Q: What does r²SCAN+rVV10 give for a surface As atom (bonded to 3 In, and to Al of the adsorbate; 0.2 Å below the adsorbate-free surface's top heavy atom; one of 2 alike) beside the adsorbed product of the step AlMe3 → AlMe2* + Me* on clean (110) surface of InAs (θ = 0.64 nm⁻²) (remark: the product may have lower forms)?
A: The length of the shortest arsenic–indium bond is 2.59 Å, the longest As–In bond length is 2.81 Å and the length of the As-Al bond to the adsorbed species is 2.57 Å.